DFT results

With RPBE ΔSCF on r2SCAN+rVV10 geometries, we obtain for a surface Ta atom (bonded to H and 3 N; level with the adsorbate-free surface's top heavy atom; one of 2 alike) beside reacted EtSH (split into C2H5 (on Ta), S (on Ta) and H (on Ta)) on bare θ-TaN(0001), ending in Ta (coverage = 1.12/nm2) (remark: its lab check passed, but had no case like this; the surface is metastable, as it has a lower form; other products may be lower) a XPS chemical shift of Ta 4f7/2 from the substrate component of -0.70 eV.